DFT results

HfTiAuN (Cmcm) by r²SCAN -> bare intraband plasma frequency ħω_p 3.20 eV, minimum unscreened plasma energy over polarizations 2.34 eV, lowest-energy plasmon 14.91 eV, solar absorptance of an opaque sample 44 %, VLT (10 nm film) 25 %, bandwidth of hyperbolic dispersion 0.00 eV
Cu2Au2Sn (P4/mbm) by r²SCAN -> bare intraband plasma frequency ħω_p 6.61 eV, minimum unscreened plasma energy over polarizations 6.50 eV, lowest-energy plasmon 12.11 eV, −Re(ε)/Im(ε) at a wavelength of 633 nm 0.95, solar absorptance of an opaque sample 23 %, VLT (10 nm film) 25 %
delta-NiIn by r²SCAN -> bare intraband plasma frequency ħω_p 6.98 eV, lowest-energy plasmon 12.29 eV, solar absorptance of an opaque sample 42 %, VLT (10 nm film) 33 %, mean interband ε″ (800–2500 nm) 2.8
MgGa2 (P6/mmm) by r²SCAN -> bare intraband plasma frequency ħω_p 9.83 eV, minimum unscreened plasma energy over polarizations 9.63 eV, lowest-energy plasmon 13.59 eV, −Re(ε)/Im(ε) at a wavelength of 633 nm 1.8, solar absorptance of an opaque sample 13 %, VLT (10 nm film) 14 %
Ba2Ni2Ge2N (C2/m) by r²SCAN -> bare intraband plasma frequency ħω_p 3.20 eV, minimum unscreened plasma energy over polarizations 1.66 eV, lowest-energy plasmon 11.46 eV, solar absorptance of an opaque sample 49 %, VLT (10 nm film) 43 %, bandwidth of hyperbolic dispersion 0.24 eV
Hf5ZrIn6 (Immm) by r²SCAN -> bare intraband plasma frequency ħω_p 5.00 eV, minimum unscreened plasma energy over polarizations 4.16 eV, lowest-energy plasmon 14.14 eV, solar absorptance of an opaque sample 47 %, VLT (10 nm film) 27 %, bandwidth of hyperbolic dispersion 0.00 eV
Sr3Rh2Sn7 (Cmmm) by r²SCAN -> bare intraband plasma frequency ħω_p 3.80 eV, minimum unscreened plasma energy over polarizations 2.26 eV, lowest-energy plasmon 12.15 eV, −Re(ε)/Im(ε) at a wavelength of 633 nm 0.28, solar absorptance of an opaque sample 40 %, VLT (10 nm film) 34 %
NiPtZn2 (Pmmn) by r²SCAN -> bare intraband plasma frequency ħω_p 6.50 eV, minimum unscreened plasma energy over polarizations 5.53 eV, lowest-energy plasmon 13.61 eV, −Re(ε)/Im(ε) at a wavelength of 633 nm 0.17, solar absorptance of an opaque sample 36 %, VLT (10 nm film) 26 %
Ag3O (P21/m) by r²SCAN -> bare intraband plasma frequency ħω_p 3.31 eV, minimum unscreened plasma energy over polarizations 2.03 eV, solar absorptance of an opaque sample 60 %, VLT (10 nm film) 43 %, bandwidth of hyperbolic dispersion 0.38 eV, mean interband ε″ (800–2500 nm) 8.7
Y6Pd2Ag (Immm) by r²SCAN -> bare intraband plasma frequency ħω_p 1.38 eV, minimum unscreened plasma energy over polarizations 1.13 eV, lowest-energy plasmon 11.26 eV, −Re(ε)/Im(ε) at a wavelength of 633 nm 0.21, solar absorptance of an opaque sample 42 %, VLT (10 nm film) 28 %
CaLaPd4Sn2 (P-6m2) by r²SCAN -> bare intraband plasma frequency ħω_p 5.36 eV, minimum unscreened plasma energy over polarizations 4.22 eV, lowest-energy plasmon 11.41 eV, −Re(ε)/Im(ε) at a wavelength of 633 nm 0.42, solar absorptance of an opaque sample 41 %, VLT (10 nm film) 48 %
La2Rh5SnB2 (P4/mbm) by r²SCAN -> bare intraband plasma frequency ħω_p 4.09 eV, minimum unscreened plasma energy over polarizations 3.05 eV, lowest-energy plasmon 12.74 eV, solar absorptance of an opaque sample 51 %, VLT (10 nm film) 28 %, bandwidth of hyperbolic dispersion 0.00 eV
Y2RhCu (Fm-3m) by r²SCAN -> bare intraband plasma frequency ħω_p 5.52 eV, lowest-energy plasmon 11.71 eV, −Re(ε)/Im(ε) at a wavelength of 633 nm 0.24, solar absorptance of an opaque sample 40 %, VLT (10 nm film) 43 %, mean interband ε″ (800–2500 nm) 20
bct elemental tin (I4/mmm) by r²SCAN -> bare intraband plasma frequency ħω_p 11.39 eV, minimum unscreened plasma energy over polarizations 10.92 eV, lowest-energy plasmon 13.17 eV, −Re(ε)/Im(ε) at a wavelength of 633 nm 2.2, solar absorptance of an opaque sample 12 %, VLT (10 nm film) 13 %
CaPt2Al3 (C2/m) by r²SCAN -> bare intraband plasma frequency ħω_p 4.20 eV, minimum unscreened plasma energy over polarizations 2.76 eV, lowest-energy plasmon 15.31 eV, −Re(ε)/Im(ε) at a wavelength of 633 nm 1.2, solar absorptance of an opaque sample 29 %, VLT (10 nm film) 39 %
Sr2CuIn3 (Cm) by r²SCAN -> bare intraband plasma frequency ħω_p 3.46 eV, minimum unscreened plasma energy over polarizations 2.79 eV, lowest-energy plasmon 10.92 eV, −Re(ε)/Im(ε) at a wavelength of 633 nm 0.10, solar absorptance of an opaque sample 42 %, VLT (10 nm film) 24 %
PrFeSi (P4/nmm) by r²SCAN -> bare intraband plasma frequency ħω_p 2.09 eV, lowest-energy plasmon 15.04 eV, solar absorptance of an opaque sample 49 %, VLT (10 nm film) 34 %, mean interband ε″ (800–2500 nm) 32
YMgCu2 (Fm-3m) by r²SCAN -> bare intraband plasma frequency ħω_p 5.61 eV, lowest-energy plasmon 12.78 eV, −Re(ε)/Im(ε) at a wavelength of 633 nm 1.4, solar absorptance of an opaque sample 32 %, VLT (10 nm film) 58 %, mean interband ε″ (800–2500 nm) 25
YThPd2 (Amm2) by r²SCAN -> bare intraband plasma frequency ħω_p 4.09 eV, minimum unscreened plasma energy over polarizations 3.68 eV, lowest-energy plasmon 12.14 eV, −Re(ε)/Im(ε) at a wavelength of 633 nm 0.01, solar absorptance of an opaque sample 43 %, VLT (10 nm film) 31 %
Ba2Sc2Bi2P (I4/mmm) by r2SCAN+rVV10 -> bare intraband plasma frequency ħω_p 2.02 eV, minimum unscreened plasma energy over polarizations 1.25 eV, lowest-energy plasmon 10.42 eV, solar absorptance of an opaque sample 62 %, VLT (10 nm film) 35 %, bandwidth of hyperbolic dispersion 0.00 eV
In15Bi4Sb (P4/mmm) by r2SCAN+rVV10 -> bare intraband plasma frequency ħω_p 7.33 eV, minimum unscreened plasma energy over polarizations 6.48 eV, lowest-energy plasmon 11.30 eV, −Re(ε)/Im(ε) at a wavelength of 633 nm 1.5, solar absorptance of an opaque sample 16 %, VLT (10 nm film) 15 %
Ti2NiP2 (P63/mmc) by r²SCAN -> bare intraband plasma frequency ħω_p 2.23 eV, lowest-energy plasmon 19.87 eV, solar absorptance of an opaque sample 45 %, VLT (10 nm film) 28 %, bandwidth of hyperbolic dispersion 0.00 eV, mean interband ε″ (800–2500 nm) 41
NbVCoPt (Pmmm) by r²SCAN -> bare intraband plasma frequency ħω_p 4.44 eV, lowest-energy plasmon 13.57 eV, −Re(ε)/Im(ε) at a wavelength of 633 nm 0.08, solar absorptance of an opaque sample 36 %, VLT (10 nm film) 16 %, mean interband ε″ (800–2500 nm) 55
SmRh4B4 (P42/nmc) by r²SCAN -> bare intraband plasma frequency ħω_p 3.64 eV, minimum unscreened plasma energy over polarizations 2.84 eV, solar absorptance of an opaque sample 43 %, VLT (10 nm film) 24 %, mean interband ε″ (800–2500 nm) 33
Zr2Pd3Au2 (C2/m) by r²SCAN -> bare intraband plasma frequency ħω_p 3.39 eV, minimum unscreened plasma energy over polarizations 2.67 eV, lowest-energy plasmon 11.44 eV, solar absorptance of an opaque sample 49 %, VLT (10 nm film) 21 %, bandwidth of hyperbolic dispersion 0.00 eV
GdNi3 (R-3m) by r²SCAN -> bare intraband plasma frequency ħω_p 2.78 eV, minimum unscreened plasma energy over polarizations 2.55 eV, lowest-energy plasmon 11.03 eV, −Re(ε)/Im(ε) at a wavelength of 633 nm 0.23, solar absorptance of an opaque sample 37 %, VLT (10 nm film) 20 %
CaScZn17 (R3m) by r²SCAN -> bare intraband plasma frequency ħω_p 4.10 eV, minimum unscreened plasma energy over polarizations 3.85 eV, lowest-energy plasmon 12.20 eV, −Re(ε)/Im(ε) at a wavelength of 633 nm 0.01, solar absorptance of an opaque sample 32 %, VLT (10 nm film) 13 %
Ta14AuS2 (R-3) by r²SCAN -> bare intraband plasma frequency ħω_p 2.06 eV, minimum unscreened plasma energy over polarizations 1.97 eV, lowest-energy plasmon 22.15 eV, solar absorptance of an opaque sample 41 %, VLT (10 nm film) 18 %, bandwidth of hyperbolic dispersion 0.00 eV
NiAuS2 (R-3m) by r²SCAN -> bare intraband plasma frequency ħω_p 2.43 eV, minimum unscreened plasma energy over polarizations 1.05 eV, lowest-energy plasmon 19.49 eV, solar absorptance of an opaque sample 59 %, VLT (10 nm film) 38 %, bandwidth of hyperbolic dispersion 0.36 eV
SrLa2 (P-3m1) by r²SCAN -> bare intraband plasma frequency ħω_p 1.77 eV, minimum unscreened plasma energy over polarizations 1.67 eV, lowest-energy plasmon 6.02 eV, −Re(ε)/Im(ε) at a wavelength of 633 nm 0.50, solar absorptance of an opaque sample 38 %, VLT (10 nm film) 29 %
La2RhAl (Amm2) by r²SCAN -> bare intraband plasma frequency ħω_p 3.22 eV, minimum unscreened plasma energy over polarizations 2.99 eV, lowest-energy plasmon 11.20 eV, −Re(ε)/Im(ε) at a wavelength of 633 nm 0.41, solar absorptance of an opaque sample 36 %, VLT (10 nm film) 25 %
Au3Zn8 (C2/m) by r²SCAN -> bare intraband plasma frequency ħω_p 7.08 eV, minimum unscreened plasma energy over polarizations 6.08 eV, lowest-energy plasmon 11.66 eV, −Re(ε)/Im(ε) at a wavelength of 633 nm 1.0, solar absorptance of an opaque sample 22 %, VLT (10 nm film) 17 %